Simulation summary

1. CCN on Rh(211): optB88-vdW//rev-vdW-DF2 (remark: the same calculation in rev-vdW-DF2 missed its lab check) formation energy referenced to gas-phase CH4, NH3 and H2 3.27 eV
2. amorphous Al2O3 with 7.2 OH per nm², W(CO)6 adsorbed on a full inhibitor layer of (dimethylamino)trimethylsilane (bound by SiMe3(NMe2) + H* → SiC3H9* + C2H7N; 2.7 per nm²), less one molecule per cell,, 1.11 nm² cell, gas at 10 Pa: transition-state theory on rev-vdW-DF2//r²SCAN+rVV10 (remark: not checked against measurements; one patch of a glass that a learned potential made; the slab has a lower form; with estimated vibrations) log₁₀ of the equilibrium fractional surface coverage of the undissociated molecule at 250 °C, reactions excluded -8.7
3. the reaction MoO2Cl* → MoOCl* + O* on Mo(110) precovered with 8.0 O per nm², 1.12 nm² cell: rev-vdW-DF2 (remark: this method missed its lab check on clean surfaces' barriers; the barrier may be too high, as the path starts above the reactants' lowest state; the saddle has no imaginary mode on a rigid slab; the layer rearranges into a higher form than its reference, and a lower one may exist) reverse activation barrier from the separately adsorbed products 0.66 eV, E_TS(covered) − E_TS(clean), both relative to the gas phase 1.52 eV
4. quartz (SiO2) (P3221, #154), C atom occupying a Si lattice site adjacent to a F atom occupying an O lattice site (CSi–FO), charge -1, atom: Si with 1 F at 1.66 Å, 3 O at 1.66 to 1.74 Å and 1 C at 2.15 Å, 1.1 Å from the defect: HSE06 ΔSCF on r²SCAN geometries (remark: such values missed their lab check; the frozen core may make Si's shifts 10 to 20% too large) binding-energy shift of the Si 2p photoemission peak from its position in the defect-free material -1.22 eV
5. CF2 on bare θ-phase TaN(0001) terminating in Ta, coverage 1.12 per nm², reacted: split into CF (on Ta) and F (on Ta), 1 C-F bond opened: r²SCAN+rVV10 (remark: this method missed its lab check; the surface is metastable, as it has a lower form; other products may be lower) reactive chemisorption energy, gas-phase reference (negative = exothermic) -6.57 eV
6. GaN(0001), with OH on three in four of the top Ga atoms and H2O on the rest, after adsorbing 7.6 HF per nm², 1.05 nm² cell: r²SCAN+rVV10 (remark: a rebuilt layer, which a real surface needn't reach; from a provisional projection; the polar slab has an unscreened field; the starting surface has a lower form) mean ICOHP for F-Ga pairs where the added F binds to 1 Ga -5.88 eV, mean F-Ga bond order (ICOBI) for added F bonded to 1 Ga 0.51
7. a-InGaZnO4 with a surface OH coverage of 6.9 per nm², inhibitor layer of aniline (bound by aniline + OH* → C6H6N* + H2O), surface cell area 1.16 nm²: optB88-vdW//r²SCAN+rVV10 (remark: r2SCAN+rVV10 missed its lab check on layers' densities and losses; one patch of a glass that a learned potential made; sensitive to the site; the slab has a lower form) saturation packing density, limited by available sites or by a loss of over 0.7 eV in energy gain relative to the first molecule 4.3 molecules per nm²
8. process e⁻ + TaO(OH)3 → TaO(OH)2 + OH⁻ (dissociative attachment, gas phase): PBE0-D3(BJ)//ωB97X-D3(BJ) (remark: not checked against measurements) thermodynamic energy threshold E_thr at 0 K 3.81 eV
9. TaSi2 (P6222), interstitial W: PBEsol on r²SCAN geometries (remark: not checked against measurements) solution energy of W relative to bulk W 5.71 eV
10. MeNH2 adsorbed on bare C54-TiSi2(001), coverage 0.64 per nm², intact: r²SCAN+rVV10 (remark: the thin slab distorts; the surface is metastable, as it has a lower form) adsorbate net charge from Bader analysis 0.02 e, work function shift upon adsorption -0.52 eV
11. Pca2₁ Hf0.25Zr0.75O2 with 6.25% Ba on cation sites, compensated by vacancies on 3.12% of O sites, 0 GPa, Zr23Hf7Ba2O62 quasirandom supercell, single configuration: LDA (remark: not checked against measurements) ⟨ε_∞⟩ 5.35
12. neutral H atom interacting with a neutral Ta atom in vacuum, for the lowest-energy unrestricted determinant found: scalar-relativistic r²SCAN spin-squared expectation value ⟨S²⟩ at 1.3 Å 6.01, spin-squared expectation value ⟨S²⟩ at 1.4 Å 6.01
13. Au (Fm-3m), free-standing 1.56 nm diameter [100] nanowire, 45 atoms per repeat, 300 K, current along the wire: RPBE on rescaled r²SCAN geometries (remark: not checked against measurements) ballistic conductance at -0.2 eV relative to the Fermi level 19.3 G₀, ballistic conductance at -0.1 eV relative to the Fermi level 18.4 G₀, ballistic conductance at +0.1 eV relative to the Fermi level 20.4 G₀, ballistic conductance at +0.2 eV relative to the Fermi level 18.0 G₀
14. gas-phase reaction Hf(hmds)(OMe)3 → Hf(OMe)3 + hmds, hmds: bis(trimethylsilyl)amido: ωB97M-V//PBE0-D3(BJ) (remark: not checked against measurements) bond strength as the dissociation enthalpy at T = 298 K 472.6 kJ mol⁻¹, ΔG_rxn at 298 K and 1 bar 401 kJ mol⁻¹, ΔG_rxn at 500 K and 1 bar 350 kJ mol⁻¹, ΔG_rxn at 700 K and 1 bar 300 kJ mol⁻¹
15. Hf0.5Zr0.5O2, tetragonal, S.G. P42/nmc, 3.12% of cation sites occupied by Te, 0 GPa, Zr16Hf15TeO64 quasirandom supercell, single configuration: r²SCAN+rVV10 Te effective coordination number 4.7, mean bond distance of Te to its bonded neighbours 2.073 Å, Hf effective coordination number 6.5, mean bond distance of Hf to its bonded neighbours 2.137 Å, Zr effective coordination number 6.6, mean bond distance of Zr to its bonded neighbours 2.150 Å
16. the aqueous cleavage of the Si-O bond of SiF3-OB(OH)2 (a cluster model of borosilicate glass) by HF2⁻, 3 further explicit waters, etchant at 1 mol/L, an alternative to the lowest path found, associative path: PBE0-D3(BJ)/SMD//B3LYP-D4 (remark: this method missed its lab check; rough, as a constrained structure stands in for a saddle) ΔG‡ at 25 °C (maximum rise in G from the reactants or any prior minimum) 25.5 kJ mol⁻¹
17. Si2N2O (Cmc21, #36), O-on-N antisite defect adjacent to interstitial H (O_N–H_i), charge -1, spin 1/2, about C1 symmetry, nucleus: N with 3 Si at 1.69 to 1.82 Å, 1.82 Å from the atom with the most spin: PBEsol on HSE06 geometries (remark: this charge is never the stable one) a_iso(¹⁴N) 52.5 MHz, nitrogen-14 anisotropic hyperfine parameter (A∥ − a)/2 4.05 MHz, ¹⁴N NQCC -1.96 MHz, atomic spin population (Voronoi partitioning) 0.107 electrons
18. the gas-phase reaction Te(iPr)2 + HF → Te(iPr)F + C3H8: ωB97M(2)//PBE0-D3(BJ) (remark: not checked against measurements; the barrier from the reactants' complex may be much higher) ΔH‡ (298 K), one step, relative to separated reactants 216.6 kJ mol⁻¹
19. cubic In2O3, Y atom occupying an In lattice site (YIn), charge +1, spin 1/2, on the In site with 6 O at a mean 2.19 Å, about C2 symmetry, nucleus: In with 6 O at 2.12 to 2.23 Å, 4.96 Å from the atom with the most spin, mean of 2 alike: HSE06 C_Q(¹¹⁵In) -129 MHz, quadrupolar asymmetry parameter η_Q 0.53, atomic spin population (Voronoi partitioning) 0.000 electrons, s contribution to the site's PAW-sphere spin magnetisation -0.001 electrons, d-orbital spin population in the atom's PAW sphere 0.001 electrons
20. Ni2Si (Pnma, #62), vacant Si site (VSi): PBEsol + dilute-defect thermodynamics (remark: not checked against measurements) effective defect formation energy in the stoichiometric compound at low temperature 1.17 eV
21. the gas-phase dissociative electron attachment e⁻ + B(NCO)3 → B(NCO)2⁻ + NCO: PBE0-D3(BJ)//ωB97X-D3(BJ) (remark: not checked against measurements) thermodynamic energy threshold E_thr at 0 K 4.50 eV
22. neutral F atom interacting with a neutral Hg atom in vacuum, lowest-energy electronic state found: scalar-relativistic r²SCAN energy spacing of the two most stable electronic configurations identified at an interatomic distance of 0.25 Å 0.22 eV, energy spacing of the two most stable electronic configurations identified at an interatomic distance of 0.3 Å 0.21 eV, energy spacing of the two most stable electronic configurations identified at an interatomic distance of 0.35 Å 0.29 eV, energy spacing of the two most stable electronic configurations identified at an interatomic distance of 0.4 Å 0.69 eV, energy spacing of the two most stable electronic configurations identified at an interatomic distance of 0.6 Å 0.30 eV, energy spacing of the two most stable electronic configurations identified at an interatomic distance of 0.7 Å 0.44 eV
23. S substituting for Ti at the coincidence interface of C54 TiSi2(001) with bcc Ta(110), area per solute atom 1.18 nm², surface unit cell ratio 6:15, rotation angle 10.7°, Ta strain 1.6% and 0.2%, axis convention a < b < c: r²SCAN (remark: this method missed its lab check; an idealized interface, with no sites tried inside the Ta; the conductor would break within itself first) Rice-Wang ΔW_sep per solute, solute retained on the cleaved TiSi2 surface (< 0 embrittling) -1.39 eV, change in ideal work of separation per unit area on solute segregation, solute remaining on the TiSi2 surface -0.19 J/m^2
24. gaseous LuBr3⁻, doublet, anion of: lutetium tribromide: ωB97X-D3(BJ) q_Hirshfeld(Lu) 0.13 e, per-atom Br Hirshfeld charge -0.38 e, Hirshfeld atomic spin population of lutetium 0.90, integrated spin density on each Br atom (Hirshfeld partitioning) 0.03
25. gas-phase reaction As(OEt)3 + H2O → As(OH)(OEt)2 + EtOH: ωB97M(2)//ωB97M-V (remark: not checked against measurements; the barrier from the reactants' complex may be much higher) ΔH‡ (298 K), one step, relative to separated reactants 99.9 kJ mol⁻¹
26. one Pt atom in Ru(10-10) (substitutional site, top surface layer): BEEF-vdW on rescaled rev-vdW-DF2 geometries (remark: the same calculation in rev-vdW-DF2 missed its lab check on pure metals) Pt_Ru defect formation energy with chemical potentials from solid Pt and solid Ru -0.73 eV, energy of segregation from the corresponding site 4.6 Å deep to this site (negative if favorable) -0.71 eV
27. the reaction Ni(iPr-dad)* → Ni* + iPr-dad* on Ni/Si-terminated NiSi(111), iPr-dad: 1,4-diisopropyl-1,4-diazabutadiene: rev-vdW-DF2 (remark: this method missed its lab check; the barrier may be too low, as DFT didn't follow the whole path; the barrier may be far too high, as the path may not begin at the reactant's lowest pose) activation energy (E_a) relative to the adsorbed reactant state 1.07 eV
28. a-Ga2O3, O atom (bonded to 3 Ga at 1.87 to 1.99 Å), sample 3, generated by quenching, no defect introduced: HSE06 on r²SCAN geometries (remark: such values missed their lab check; a learned potential made the glass) electric quadrupole coupling constant C_Q of the O-17 nucleus 4.77 MHz
29. bare monoclinic HfO2(-111), Cl atom (in Cl3Si; bonded to Si) of reacted SiCl4 (split into Cl3Si (on Hf and O) and Cl (on Hf)), coverage 0.76 per nm²: PBEsol ΔSCF on r²SCAN+rVV10 geometries (remark: its lab check passed, but had no case like this; other products may be lower) Cl 2p3/2 core-level binding energy (CLBE, from the surface's pre-adsorption vacuum level, aligned to one measured peak) 205.80 eV
30. chlorine incorporated at one Si lattice site 1.5 Å beneath the IrSi(011) surface (Si-terminated), shortest axis b, longest axis c: RPBE on rescaled rev-vdW-DF2 geometries (remark: the same calculation in rev-vdW-DF2 missed its lab check on pure metals; metastable, as the impurity lies over 1 eV lower away from the site) reaction energy for substituting Cl for Si, consuming HCl(g) and yielding ½ H2(g) and Si(s) 4.60 eV
31. diamond (C), native C interstitial adjacent to a native C interstitial (C_i–C_i), charge -1, spin 1/2, about C1 symmetry, nucleus: C with 3 C at 1.28 to 1.41 Å, part of the defect, 2.36 Å from the atom with the most spin: DD-PBE0 on HSE06 geometries ¹³C Fermi contact term a 2.90 MHz, ¹³C anisotropic hyperfine parameter b (A∥ = a + 2b) 0.62 MHz, atomic spin population (Voronoi partitioning) 0.002 electrons
32. gas-phase reaction AsH2Ph → AsH + C6H6: transition-state theory on CCSD(T)//PBE0-D3(BJ) (remark: not checked against measurements; the products need a change of spin) log10(k∞/s⁻¹) at 200 °C -7.8, log10(k∞/s⁻¹) at 300 °C -4.1, log10(k∞/s⁻¹) at 400 °C -1.4